compound, symmetry, case, functional, E_vac − E_VBM [eV]
tetragonal LaAgOSe (100), P4/nmm, slab thickness = 10.2 Å, r2SCAN+D3(BJ)-ATM, 3.8
GeBiSbTe4, -, sheet, DFT-LDA, 5.3